DFT results

[harmonic transition-state theory on RPBE//rev-vdW-DF2] the reaction Mo(CH2CHCH2)(Cp)* → Mo(CH2CHCH2)* + (Cp)* on Mo(111) (remark: DFT didn't follow the whole path): lg(k_fwd/s⁻¹) at 200 °C = 2.8, lg(k_fwd/s⁻¹) at 300 °C = 4.5, lg(k_fwd/s⁻¹) at 400 °C = 5.7, common logarithm of the rate constant of the back reaction in s⁻¹ per site, at 300 °C and unit coverages = -1.2
[harmonic transition-state theory on RPBE//rev-vdW-DF2] F atom transfer from adsorbed SiF4 to the Si-terminated (112) surface of tetragonal MoSi2, leaving SiF3* (remark: DFT didn't follow the whole path): lg(k_fwd/s⁻¹) at 200 °C = -0.5, lg(k_fwd/s⁻¹) at 300 °C = 1.6, lg(k_fwd/s⁻¹) at 400 °C = 3.1, common logarithm of the rate constant of the back reaction in s⁻¹ per site, at 300 °C and unit coverages = -6.1, common logarithm of the reaction probability per molecule striking the surface from the gas at 300 °C = -14.2
[harmonic transition-state theory on RPBE//rev-vdW-DF2] reaction AlH2(N(CH3)2)* → AlH2* + N(CH3)2* on Al-terminated γ-TiAl(110): lg(k_fwd/s⁻¹) at 200 °C = 5.1, lg(k_fwd/s⁻¹) at 300 °C = 6.6, lg(k_fwd/s⁻¹) at 400 °C = 7.6, common logarithm of the rate constant of the back reaction in s⁻¹ per site, at 300 °C and unit coverages = 9.4, common logarithm of the reaction probability per molecule striking the surface from the gas at 300 °C = 0.0
[harmonic transition-state theory on r2SCAN+rVV10//rev-vdW-DF2] the reaction HCOOH* → CHOH* + O* on Rh(211) (remark: the same calculation in rev-vdW-DF2 missed its lab check on barriers; the slab's lower magnetic state isn't used): lg(k_fwd/s⁻¹) at 200 °C = 2.1, lg(k_fwd/s⁻¹) at 300 °C = 3.8, lg(k_fwd/s⁻¹) at 400 °C = 4.9, common logarithm of the rate constant of the back reaction in s⁻¹ per site, at 300 °C and unit coverages = 2.8, common logarithm of the reaction probability per molecule striking the surface from the gas at 300 °C = -2.3
[harmonic transition-state theory on r2SCAN+rVV10//rev-vdW-DF2] reaction Mo(N(CH3)2)4* + H* → Mo(N(CH3)2)3* + HN(CH3)2* on Si-terminated Mo3Si(110) (remark: the same calculation in rev-vdW-DF2 missed its lab check on barriers; an adsorbed state has a lower form, perhaps behind a barrier; the program warned about an electronic state; only an estimate, as no saddle converged): 200 °C forward rate constant per site at unit coverages, log10(k/s⁻¹) = 3.3, 300 °C forward rate constant per site at unit coverages, log10(k/s⁻¹) = 5.1, 400 °C forward rate constant per site at unit coverages, log10(k/s⁻¹) = 6.4
[harmonic transition-state theory on RPBE//rev-vdW-DF2] the reaction CH2C* → CHC* + H* on Ru(10-15): lg(k_fwd/s⁻¹) at 200 °C = 10.7, lg(k_fwd/s⁻¹) at 300 °C = 11.1, lg(k_fwd/s⁻¹) at 400 °C = 11.4, common logarithm of the rate constant of the back reaction in s⁻¹ per site, at 300 °C and unit coverages = 5.9
[harmonic transition-state theory on r2SCAN+rVV10//rev-vdW-DF2] reaction Ti(N(CH3)2)2(HCl)(NH)Cl* → Ti(N(CH3)2)2(NH)Cl* + HCl* on N/Ti-terminated TiN(100) (remark: the same calculation in rev-vdW-DF2 missed its lab check on barriers; freeing the products takes more than this barrier; only an estimate, as no saddle converged; a reactant or product has no intact minimum): lg(k_fwd/s⁻¹) at 200 °C = 10.1, lg(k_fwd/s⁻¹) at 300 °C = 10.6, lg(k_fwd/s⁻¹) at 400 °C = 10.9
[harmonic transition-state theory on rev-vdW-DF2] CH3NHCH2* dissociation to CH3NHCH* + H* on the CoAl(110) surface exposing both Al and Co (remark: this method missed its lab check on barriers): lg(k_fwd/s⁻¹) at 200 °C = 11.7, lg(k_fwd/s⁻¹) at 300 °C = 12.0, lg(k_fwd/s⁻¹) at 400 °C = 12.2, common logarithm of the rate constant of the back reaction in s⁻¹ per site, at 300 °C and unit coverages = 7.7
[harmonic transition-state theory on RPBE//rev-vdW-DF2] SiCl* + * → Cl* + Si* on Ir(111), with * a surface site: lg(k_fwd/s⁻¹) at 200 °C = 0.0, lg(k_fwd/s⁻¹) at 300 °C = 2.2, lg(k_fwd/s⁻¹) at 400 °C = 3.8, common logarithm of the rate constant of the back reaction in s⁻¹ per site, at 300 °C and unit coverages = 10.7
[harmonic transition-state theory on RPBE//rev-vdW-DF2] SiF3N(CH3)2* dissociation to SiF2N(CH3)2* + F* on the CoSi(100) surface exposing both Co and Si (remark: the reactant is unbound in this method, so this means little): lg(k_fwd/s⁻¹) at 200 °C = 2.6, lg(k_fwd/s⁻¹) at 300 °C = 4.2, lg(k_fwd/s⁻¹) at 400 °C = 5.3
[harmonic transition-state theory on r2SCAN+rVV10//rev-vdW-DF2] cyclo[CCHCHCHCH]* + * → cyclo[CCCHCHCH]* + H* on RhAl(110) (Al/Rh-terminated) (remark: the same calculation in rev-vdW-DF2 missed its lab check on barriers): lg(k_fwd/s⁻¹) at 200 °C = 9.0, lg(k_fwd/s⁻¹) at 300 °C = 9.7, lg(k_fwd/s⁻¹) at 400 °C = 10.3, common logarithm of the rate constant of the back reaction in s⁻¹ per site, at 300 °C and unit coverages = 5.4
[harmonic transition-state theory on r2SCAN+rVV10//rev-vdW-DF2] transfer of one hydrogen atom from adsorbed (CH3)2NNH2 to the Mo/N-terminated β-Mo2N(001) surface to leave adsorbed CH3N(CH2)NH2 (remark: the same calculation in rev-vdW-DF2 missed its lab check on barriers): lg(k_fwd/s⁻¹) at 200 °C = 6.7, lg(k_fwd/s⁻¹) at 300 °C = 7.7, lg(k_fwd/s⁻¹) at 400 °C = 8.4, common logarithm of the rate constant of the back reaction in s⁻¹ per site, at 300 °C and unit coverages = 2.2, common logarithm of the reaction probability per molecule striking the surface from the gas at 300 °C = 0.0
[harmonic transition-state theory on rev-vdW-DF2] the reaction SiCl3I* → SiCl3* + I* on Si-terminated C54-TiSi2(111) (remark: this method missed its lab check on barriers): lg(k_fwd/s⁻¹) at 200 °C = 10.5, lg(k_fwd/s⁻¹) at 300 °C = 10.8, lg(k_fwd/s⁻¹) at 400 °C = 11.1, common logarithm of the rate constant of the back reaction in s⁻¹ per site, at 300 °C and unit coverages = 0.6, common logarithm of the reaction probability per molecule striking the surface from the gas at 300 °C = -2.3
[harmonic transition-state theory on rev-vdW-DF2] the reaction chain-C6* → CCCCC* + C* on Si-terminated MnP-type RhSi(011) (axes b < a < c), chain-C6: a chain of bare carbon atoms (remark: this method missed its lab check on barriers): lg(k_fwd/s⁻¹) at 200 °C = -9.3, lg(k_fwd/s⁻¹) at 300 °C = -5.4, lg(k_fwd/s⁻¹) at 400 °C = -2.6, common logarithm of the rate constant of the back reaction in s⁻¹ per site, at 300 °C and unit coverages = 3.5
[harmonic transition-state theory on optB88-vdW//rev-vdW-DF2] H atom transfer from adsorbed CH3C to the Si-terminated (112) surface of tetragonal WSi2, leaving CH2C* (remark: the same calculation in rev-vdW-DF2 missed its lab check on barriers): lg(k_fwd/s⁻¹) at 200 °C = 0.9, lg(k_fwd/s⁻¹) at 300 °C = 3.0, lg(k_fwd/s⁻¹) at 400 °C = 4.5
[harmonic transition-state theory on optB88-vdW//rev-vdW-DF2] Al(N(CH3)2)F* decomposition to AlF* and N(CH3)2* on the Al termination of RuAl(100) (remark: the same calculation in rev-vdW-DF2 missed its lab check on barriers): lg(k_fwd/s⁻¹) at 200 °C = 2.4, lg(k_fwd/s⁻¹) at 300 °C = 4.4, lg(k_fwd/s⁻¹) at 400 °C = 5.8, common logarithm of the rate constant of the back reaction in s⁻¹ per site, at 300 °C and unit coverages = 9.9
[harmonic transition-state theory on r2SCAN+rVV10//rev-vdW-DF2] bond scission in adsorbed SiClOC(CH3)(CHC(CH3)(O)) yielding the adsorbates SiOC(CH3)(CHC(CH3)(O)) and Cl on the Si-terminated (011) facet of PtSi (cell edges b < a < c) (remark: the same calculation in rev-vdW-DF2 missed its lab check on barriers): lg(k_fwd/s⁻¹) at 200 °C = 6.7, lg(k_fwd/s⁻¹) at 300 °C = 7.7, lg(k_fwd/s⁻¹) at 400 °C = 8.4, common logarithm of the rate constant of the back reaction in s⁻¹ per site, at 300 °C and unit coverages = 8.1
[harmonic transition-state theory on r2SCAN+rVV10//rev-vdW-DF2] the reaction SiCl2* → SiCl* + Cl* on Ni/Si-terminated NiSi(111) precovered with 3.5 Cl per nm², 1.16 nm² cell (remark: the same calculation in rev-vdW-DF2 missed its lab check on clean surfaces' barriers; the saddle has no imaginary mode on a rigid slab; the surface itself rearranges; the layer rearranges into a higher form than its reference, and a lower one may exist): lg(k_fwd/s⁻¹) at 200 °C = 9.9, lg(k_fwd/s⁻¹) at 300 °C = 10.3, lg(k_fwd/s⁻¹) at 400 °C = 10.6, common logarithm of the rate constant of the back reaction in s⁻¹ per site, at 300 °C and unit coverages = 3.9
[harmonic transition-state theory on rev-vdW-DF2] surface reaction Ta(CH3)3Cl2* → Ta(CH3)2Cl2* + CH3* on the N termination of ε-phase TaN(10-11) (remark: this method missed its lab check on barriers; it probably has a faster way to split; further bonds break past the saddle): lg(k_fwd/s⁻¹) at 200 °C = 12.2, lg(k_fwd/s⁻¹) at 300 °C = 12.4, lg(k_fwd/s⁻¹) at 400 °C = 12.5, common logarithm of the rate constant of the back reaction in s⁻¹ per site, at 300 °C and unit coverages = 2.0, common logarithm of the reaction probability per molecule striking the surface from the gas at 300 °C = 0.0
[harmonic transition-state theory on RPBE//rev-vdW-DF2] ring opening of adsorbed cyclo[CCCHCHCH] to adsorbed CCHCHCHC on the mixed Al/Ni-terminated NiAl(110) surface: lg(k_fwd/s⁻¹) at 200 °C = 5.2, lg(k_fwd/s⁻¹) at 300 °C = 6.6, lg(k_fwd/s⁻¹) at 400 °C = 7.5, log10 kr (s⁻¹) for the reverse reaction at 300 °C = 6.2
[harmonic transition-state theory on RPBE//rev-vdW-DF2] surface reaction SiI3N(CH3)2_ads → N(CH3)2_ads + SiI3_ads on NbSi2(10-12), Si termination (remark: only an estimate, as no saddle converged; further bonds break past the saddle; the reactant is unbound in this method, so this means little): lg(k_fwd/s⁻¹) at 200 °C = 11.0, lg(k_fwd/s⁻¹) at 300 °C = 11.3, lg(k_fwd/s⁻¹) at 400 °C = 11.6
[harmonic transition-state theory on r2SCAN+rVV10//rev-vdW-DF2] dissociation of cyclic CH(SiI)CHCHCHCH* into (Cp)* + SiI* on Si-terminated NiSi2(111) (remark: the same calculation in rev-vdW-DF2 missed its lab check on barriers): lg(k_fwd/s⁻¹) at 200 °C = 8.2, lg(k_fwd/s⁻¹) at 300 °C = 9.3, lg(k_fwd/s⁻¹) at 400 °C = 10.0, common logarithm of the rate constant of the back reaction in s⁻¹ per site, at 300 °C and unit coverages = 10.2
[harmonic transition-state theory on optB88-vdW//rev-vdW-DF2] dissociation of cyclo[C(CH3)(SiH3)CHCHCHCH]* into cyclo[C(CH3)(SiH2)CHCHCHCH]* and H* on Sc/Si-terminated ScSi(010) (c < a < b setting) (remark: the same calculation in rev-vdW-DF2 missed its lab check on barriers; the program warned about an electronic state; it probably has a faster way to split): lg(k_fwd/s⁻¹) at 200 °C = 10.8, lg(k_fwd/s⁻¹) at 300 °C = 11.3, lg(k_fwd/s⁻¹) at 400 °C = 11.6, common logarithm of the rate constant of the back reaction in s⁻¹ per site, at 300 °C and unit coverages = 9.2, common logarithm of the reaction probability per molecule striking the surface from the gas at 300 °C = 0.0
[harmonic transition-state theory on r2SCAN+rVV10//rev-vdW-DF2] the reaction CH3NH* → CH3* + NH* on Si-terminated IrSi(011) (axes b < a < c) (remark: the same calculation in rev-vdW-DF2 missed its lab check on barriers): lg(k_fwd/s⁻¹) at 200 °C = -16.7, lg(k_fwd/s⁻¹) at 300 °C = -11.5, lg(k_fwd/s⁻¹) at 400 °C = -7.8, common logarithm of the rate constant of the back reaction in s⁻¹ per site, at 300 °C and unit coverages = -10.2
[harmonic transition-state theory on rev-vdW-DF2] CH3N(CH2)CH2O* dissociation to CH3N(CH2)CHO* + H* at the (111) surface of copper (remark: this method missed its lab check on barriers): lg(k_fwd/s⁻¹) at 200 °C = 8.6, lg(k_fwd/s⁻¹) at 300 °C = 9.5, lg(k_fwd/s⁻¹) at 400 °C = 10.1, common logarithm of the rate constant of the back reaction in s⁻¹ per site, at 300 °C and unit coverages = 6.2
[harmonic transition-state theory on rev-vdW-DF2] reaction CH2NC(CH3)NCH(a) → CH2NC(CH3)NC(a) + H(a) on δ-Ni2Si(100), Ni termination, b < a < c axis convention (remark: this method missed its lab check on barriers): lg(k_fwd/s⁻¹) at 200 °C = 7.8, lg(k_fwd/s⁻¹) at 300 °C = 8.8, lg(k_fwd/s⁻¹) at 400 °C = 9.5, common logarithm of the rate constant of the back reaction in s⁻¹ per site, at 300 °C and unit coverages = 9.3
[harmonic transition-state theory on rev-vdW-DF2] the reaction SiHBr3* → SiBr3* + H* on Si-terminated TiSi(210) (axes b < c < a) (remark: this method missed its lab check on barriers; it probably has a faster way to split): lg(k_fwd/s⁻¹) at 200 °C = 12.7, lg(k_fwd/s⁻¹) at 300 °C = 12.7, lg(k_fwd/s⁻¹) at 400 °C = 12.7, common logarithm of the rate constant of the back reaction in s⁻¹ per site, at 300 °C and unit coverages = 9.0, common logarithm of the reaction probability per molecule striking the surface from the gas at 300 °C = 0.0